| Compound | Symmetry | System | Functional | Rough share of the projected density of states at the Fermi level (on Co) [%] | Rough share of the projected density of states at the Fermi level (on B) [%] |
|---|---|---|---|---|---|
| Co | P63/mmc | B atoms randomly occupying interstitial sites, 3.1 defects per 100 lattice sites, initialized ferromagnetically | DFT-PBEsol | 100 | 0.0 |